{"formula": "monoclinic HfO2", "sg": "P21/c", "case": "W on Hf's site next to a vacancy of O, charge 0, spin 1, on the O site with 4 Hf at a mean 2.20 Å, about C1 symmetry, nucleus: Hf with 6 O at 2.06 to 2.19 Å, 3.32 Å from the atom with the most spin", "xc": "PBEsol on HSE06 geometries", "net spin on the atom (in its Voronoi cell) [electrons]": 0.018}
{"formula": "clean (110) facet of NiAl", "case": "ordered monolayer of the phosphonic acid C4H11O3P (R-PO(OH)2 → RPO3* + H2, R = butyl), 4.33 molecules per nm², 1 per cell", "xc": "r²SCAN+rVV10 on rev-vdW-DF2 geometries", "remark": "this kind of calculation missed its lab check; such changes were mostly too negative", "change in work function on coating [eV]": -2.25}
{"formula": "wurtzite GaN", "sg": "P63mc", "case": "Fe on Ga's site next to Zn on Ga's site, net spin 4 μB at charge 0 and 5 μB at charge -1, in a metastable form at charge 0", "xc": "r2SCAN meta-GGA", "remark": "such values missed their lab check", "relaxation energy (charge 0, from the geometry of charge -1) [eV]": 0.32, "Huang Rhys factor (charge 0, from the geometry of charge -1)": 6.1, "effective phonon energy (charge 0, along the 0/-1 configuration coordinate) [meV]": 40, "relaxation energy (charge -1, from the geometry of charge 0) [eV]": 0.43, "Huang Rhys factor (charge -1, from the geometry of charge 0)": 7.5, "effective phonon energy (charge -1, along the 0/-1 configuration coordinate) [meV]": 48}
{"formula": "wurtzite AlN", "sg": "P63mc", "case": "C on N's site next to a vacancy of Al, net spin 1 μB at charge -1 and 0 μB at charge -2", "xc": "HISS", "remark": "one charge is never the lowest (negative U); such values missed their lab check", "vertical emission energy if radiative (electron capture at charge -1) [eV]": 2.87, "vertical photoionization energy (electron release from charge -2) [eV]": 4.54, "vertical emission energy if radiative (hole capture at charge -2) [eV]": 2.08, "vertical photoionization energy (hole release from charge -1) [eV]": 3.75}
{"formula": "SiH2N(C(CH3)(NCH3))(CH3) adsorbed on Co/Si-terminated CoSi2(110)", "xc": "optB88-vdW//rev-vdW-DF2", "remark": "the same calculation in rev-vdW-DF2 missed its lab check", "formation energy (against CH4(g), NH3(g), SiH4(g) and H2(g)) [eV]": 2.01}
{"formula": "layered hexagonal GaN alloyed with Nd (25% of the cation sublattice), flat layers imposed", "case": "stress-free, one quasi-random Ga36Nd12N48 cell", "xc": "HSE06 on r²SCAN+rVV10 geometries", "remark": "not checked against measurements; 4f levels left out", "highest filled level relative to the wurtzite phase's (aligned at the anions) [eV]": 0.48, "lowest empty level relative to the wurtzite phase's (aligned at the anions) [eV]": -0.20}
{"formula": "thermal ALD of MoSi2 on Mo/Si-terminated tetragonal MoSi2(110) from MoCl4, then SiH3N(CH3)2", "case": "doses: 10 Pa for 2 s then 100 Pa for 10 s, with 5 s purges", "xc": "a mean-field microkinetic model on RPBE//rev-vdW-DF2 (worse than guessing on published processes)", "remark": "this model missed its lab check; saturation is unsure, as dense layers rebuild the surface; self-limited growth, with solid C favoured; the amount may depend on the film's assumed reach", "net Mo growth per cycle (300 °C) [atoms/nm²]": 7.5, "net Si growth per cycle (300 °C) [atoms/nm²]": 15, "net Mo growth per cycle (400 °C) [atoms/nm²]": 8.3, "net Si growth per cycle (400 °C) [atoms/nm²]": 17}
{"formula": "the reaction Co(CH2CCH2)(CO)2* → Co(CH2CCH2)(CO)* + CO* on Co(0001)", "xc": "rev-vdW-DF2", "remark": "the saddle has no imaginary mode on a rigid slab; an earlier saddle may be higher", "Co-O distance in the transition state (breaking bond) [Å]": 2.44, "net Bader charge on the adsorbate in the transition state [e]": -1.24, "zero-point correction to the forward barrier [eV]": -0.01}
{"formula": "hexagonal La2O3", "sg": "P-3m1", "case": "Hf on La's site next to interstitial H, charge +2, C1 symmetry, atom: the defect's H, with 1 O, 1 Hf and 2 La as neighbours", "xc": "r2SCAN meta-GGA", "distance H···O (to the nearest acceptor that the O-H faces) [Å]": 1.68, "distance O···O (to the nearest acceptor that the O-H faces) [Å]": 2.65, "angle O-H···O (to the nearest acceptor that the O-H faces) [degrees]": 168}
{"formula": "AlRu", "sg": "Pm-3m", "case": "pair of hydrogen and oxygen interstitials, CsCl type structure, 108-site supercell, 3.95 Å apart, sharing no host neighbours, H beside 2 Ru and 2 Al, O beside 2 Al", "xc": "r2SCAN meta-GGA", "remark": "not checked against measurements", "binding energy (positive if they attract) [eV]": -0.035}
{"formula": "fluorinated α-Al2O3 (0001) with terminal and bridging F coverages of 5.1 and 5.1 nm⁻²", "case": "recoil ejection of F from the surface, kick along the outward normal to the F atom, which has 3 F-Al bonds to the surface and lies 2.33 Å below the highest atom, 1.37 nm² cell at 0 K", "xc": "r2SCAN meta-GGA", "mean length of its F-Al bonds to the surface (before the kick) [Å]": 1.95, "Bader charge of the kicked F (before the kick) [e]": -0.92, "mean Bader charge of the Al bonded to it (before the kick) [e]": 2.51}
{"formula": "O-deficient site (V_O) with 2 H added, close to the a-ZrO2/a-SiO2 interface", "case": "0.3 Å into the amorphous ZrO2 from interface 1", "xc": "HISS", "remark": "one site in one model; the same calculation in HSE06 missed its lab check", "transition level above valence band of amorphous ZrO2 (+2/0) [eV]": 3.67}